Simulation summary

## Cu3TaTe4 in #215, temperature: 600, carriers: electrons, doping: 19
AMSET, without screening, in r²SCAN with spin-orbit coupling results
Seebeck coefficient with 10¹⁹ electrons per cm³ at 600 K by AMSET: -513 μV/K

## Tl4Si2Te5Se in P21, temperature: 600, bands: hse06, carriers: electrons, doping: 19
AMSET without the carriers' screening of phonons (r²SCAN's bands fitted to HSE06's, with spin-orbit coupling) results
Seebeck coefficient with 10¹⁹ electrons per cm³ at 600 K by AMSET: -396 μV/K
peak power factor with electrons at 600 K by AMSET: 6.6 μW/(cm K²)
peak power factor with electrons at 600 K by AMSET along the best axis: 10.8 μW/(cm K²)
ratio of the best axis's peak power factor with electrons at 600 K by AMSET to the worst axis's at that doping: 2.5
peak figure of merit with electrons at 600 K for an assumed lattice: 0.35

## ordered In0.5Ga0.5Te in #160, temperature: 600, bands: hse06, carriers: electrons, doping: 19
AMSET without the carriers' screening of phonons (r²SCAN's bands fitted to HSE06's, with spin-orbit coupling) results
Seebeck coefficient with 10¹⁹ electrons per cm³ at 600 K by AMSET: -393 μV/K
peak power factor with electrons at 600 K by AMSET: 41.8 μW/(cm K²)
peak power factor with electrons at 600 K by AMSET along the best axis: 50.1 μW/(cm K²)
ratio of the best axis's peak power factor with electrons at 600 K by AMSET to the worst axis's at that doping: 2.0
peak figure of merit with electrons at 600 K for an assumed lattice: 1.27

## NbSeBr3 in #13
AMSET without the carriers' screening of phonons (r²SCAN's bands fitted to HSE06's, with spin-orbit coupling) results
Seebeck coefficient with 10¹⁹ electrons per cm³ at 600 K by AMSET: -470 μV/K
rate at which polar phonons scatter electrons in the pure crystal at 600 K: 374.7 per ps
share of polar phonons in the pure crystal's scattering of electrons at 600 K: 82 %